DFT results

* Ag5Fe2F12 (space group C2/m): r2SCAN+U shifted to the HSE06 gap lowest photon energy with direct absorption coefficient α_dir ≥ 10 μm⁻¹ 1.99 eV, limiting efficiency of a 0.5-micrometre-thick solar cell based on the direct absorption spectrum 22.1 %
* VPt12Zn3 (space group P4/mmm): DFT-r2SCAN C11 331 GPa, C12 196 GPa, C13 198 GPa, C33 321 GPa, C44 111 GPa, C66 114 GPa
* SrBi2ZrO6 (space group R3): r2SCAN shifted to the HSE06 gap lowest photon energy with direct absorption coefficient α_dir ≥ 1 μm⁻¹ 4.28 eV, calculated blueshift of the absorption onset from the bandgap 0.07 eV, lowest photon energy with direct absorption coefficient α_dir ≥ 10 μm⁻¹ 4.33 eV, absorption coefficient at 589 nm from direct transitions 0.00 per μm, limiting efficiency of a 0.5-micrometre-thick solar cell based on the direct absorption spectrum 0.0 %
* Zr6PtSi2 (space group P-62m): DFT-r2SCAN Re(ε) at 633 nm -2.6, imaginary part of the dielectric constant at a wavelength of 633 nm 24